DFT (PBEsol) predicts that TiRhP (Pnma) has a mean density of states in a window of roughly ±0.4 eV centred on E_F of 0.390 states/eV per atom, a Hill-averaged shear modulus G_H of 114.9 GPa, an E_VRH of 295.3 GPa, a polycrystalline Poisson's ratio ν (Hill average) of 0.284, a longitudinal sound speed in the polycrystalline material of 7.137 km s⁻¹ and a v_t (polycrystal) of 3.917 km s⁻¹.
r2SCAN-L predicts that γ-trititanium pentoxide has a mean density of states in a window of roughly ±0.4 eV centred on E_F of 0.740 states/eV per atom.
rev-vdW-DF2 predicts that HfVSn2S8 (P3m1) (-0.5% biaxial strain in the (0001) plane) has a mean density of states in a window of roughly ±0.4 eV centred on E_F of 0.251 states/eV per atom, a spin polarization near the Fermi level of 73.42 %, a maximum local spin moment of 1.142 μ_B, an E_strain of 0.490 meV per atom and an average in-plane stress (σ_xx + σ_yy)/2 (tensile > 0) of -0.751 GPa.
DFT (PBEsol) gives monoclinic HfZrTi2Ni4Si4 (Cm) (+0.8% uniaxial strain along [100]) a mean density of states in a window of roughly ±0.4 eV centred on E_F of 0.699 states/eV per atom, an E_strain of 0.103 meV per atom and a uniaxial stress σ (positive in tension) of 0.544 GPa.